DFT results

Calculations on MeNH2 adsorbed on bare Mo(110) (associative (non-dissociative) adsorption at 0.89 nm⁻²) with rev-vdW-DF2 yield a shortest N-Mo bond length between adsorbate and surface of 2.30 Å.